Calculated properties

compound	symmetry	method	result
orthorhombic Ta3SiC	#63	r2SCAN meta-GGA	ρ 13.67 g/cm³; energy relative to competing phases 12 meV/atom; cohesion energy 7.91 eV per atom; DOS at the Fermi level 0.40 per eV per atom
CaB4O6F2	P-1	r2SCAN+rVV10	ρ 2.45 g/cm³; energy relative to competing phases 15 meV/atom; cohesion energy 6.53 eV per atom